Computed values

At the r2SCAN meta-GGA level, tellurium-site iodine in Ag₂ZnGeTe₄ [I4̄2m, No. 121] (1 of 16 replaced) shows a substitution energy of 0.06 eV.

At the LDA (VWN) level, intermetallic Zr₄Zn₂In₅ [P2/m, No. 10] shows a density of states within about 0.4 eV of the Fermi level of 0.500 states/eV per atom.

At the DFT (PBEsol) level, intermetallic Sc₃HfAl₈ [R3m, No. 160] shows a density of states within about 0.4 eV of the Fermi level of 0.505 states/eV per atom.

According to r2SCAN meta-GGA, Na2AgPbCl6 [R3] has a lattice constant a of 6.926 Å and a lattice constant c of 18.87 Å.

At the MACE-MPA-0+D3(BJ) (machine-learned potential) level, Al substituting for Sc in wolframite-type ScTaO4 [P2/c] (1 in 4) shows a substitution energy of 1.95 eV.

At the r2SCAN+rVV10 level, the (110) surface of inverse Heusler Fe₂CoSi [F4̄3m, No. 216] (5.9 Å slab) shows a density of states within about 0.2 eV of the Fermi level of 0.604 states/eV per atom, a spin polarisation near the Fermi level of -40.51 % and a largest spin moment on one atom of 2.990 μB.

According to r2SCAN+SOC, tantalum-site niobium in intermetallic TaIrCoAl [P4mm, No. 99] (1 of 8 replaced) (remark: doubtful: it includes the strain energy of another functional's geometry) has a substitution energy of 0.09 eV.

According to HSEsol, Co₄P₄Te₃Se [Pc, No. 7] has a calculated band gap of 0.99 eV.

At the HSE06 hybrid DFT level, the (100) surface of YPt₃As (yttrium platinum arsenide) [I4mm, No. 107] (10.0 Å slab) shows a calculated band gap of 0.00 eV.

At the DFT-LDA level, Mg6Ga2N [Fm-3m] (remark: doubtful: it includes the strain energy of another functional's geometry) shows an energy of formation of -0.35 eV per atom.

According to mBEEF, MgYPd₅AsP [P4mm, No. 99] has a volume of 16.1 Å³ per atom.

According to HSE06 hybrid DFT, the (100) surface of intermetallic Y₂Au₂Bi [P4/mbm, No. 127] (11.8 Å slab) (remark: doubtful) has a density of states within about 0.2 eV of the Fermi level of 0.548 states/eV per atom.

According to r2SCAN meta-GGA, intermetallic NbMo₅ [C2/m, No. 12] has a lattice constant a of 9.511 Å, a lattice constant b of 4.487 Å and a lattice constant c of 5.500 Å.

At the DFT (PBEsol) level, the (10-11) surface of HfCo2P2 [P-3m1] (13.9 Å film) shows a work function of 4.45 eV.

At the DFT-LDA level, aluminum-site germanium (site 2 of 3) in ScGa₃Al₃N₇ (scandium gallium aluminum nitride) [Cm, No. 8] (1 of 9 replaced) (remark: doubtful: it includes the strain energy of another functional's geometry) shows a substitution energy of 3.92 eV.

At the SOGGA level, the (100) surface of intermetallic Nb₆WPt [I4/mmm, No. 139] (11.4 Å slab) shows a work function of 4.41 eV.

At the DFT (PBEsol) level, the (010) surface of Ga₂V₂O₇ (gallium vanadium oxide) [C2/m, No. 12] (8.5 Å slab) shows a largest spin moment on one atom of 0.756 μB.

At the HSE06 hybrid DFT level, the (112̄0) surface of intermetallic CoAuIn [P3m1, No. 156] (4.4 Å slab) (remark: doubtful: it includes the strain energy of another functional's geometry) shows a surface energy of 0.62 J/m².

According to DFT-LDA, the (001) surface of intermetallic SrMg₂Rh [Cmcm, No. 63] (8.0 Å slab) has a density of states within about 0.2 eV of the Fermi level of 0.573 states/eV per atom.

At the DFT-LDA level, a slab model of the (0001) surface of elemental rhodium (approximately 13 Å thick, with Ni on the outermost Rh sites) shows a density of states within about 0.2 eV of the Fermi level of 1.910 states/eV per atom, a spin polarisation near the Fermi level of -16.78 % and a largest spin moment on one atom of 0.646 μB.

According to DSH, neutral interstitial phosphorus in K₃NaP₂O₆F₂ [P3̄m1, No. 164] (simulation box of 42 atoms) has a calculated gap between filled and empty levels of 4.681 eV, a net spin moment of the cell of 1 μB and a largest spin moment on one atom of 0.118 μB.

According to DFT-LDA, a slab model of the (0001) surface of intermetallic BaSn₃ (~8 Å thick) has a density of states within about 0.2 eV of the Fermi level of 0.685 states/eV per atom.

According to DFT (PBEsol), the (001) surface of orthorhombic CaNbO₃ (5.5 Å slab) has a surface energy of 1.27 J/m².

At the DFT (PBEsol) level, yttrium-site erbium (14-fold site) in intermetallic Y₈Ni [P6̄2m, No. 189] (6.25% Er doping) shows a density of states within about 0.4 eV of the Fermi level of 1.468 states/eV per atom, a spin polarisation near the Fermi level of -15.70 % and a largest spin moment on one atom of 2.530 μB.